Simulation summary

| Crystal | System | Functional | Remark | Result |
|---|---|---|---|---|
| adsorbed CH$_{3}$CH(CH$_{3}$)O on Ru(0001) | - | optB88-vdW//rev-vdW-DF2 | the same calculation in rev-vdW-DF2 missed its lab check | formation energy (against CH4(g), H2O(g) and H2(g)) 0.96 eV |
| interstitial H near the Si$_{3}$N$_{4}$/Si(001) interface | 1.0 Å into the Si from interface 1, bonded to 1 N at charge +1, bonded to 1 Si at charge -1, Fermi level at the VBM of Si, against H2 molecules | r2SCAN | one site in one model; not checked against measurements | formation energy (charge +1) 0.04 eV; formation energy (charge 0) 0.81 eV; formation energy (charge -1) 1.06 eV |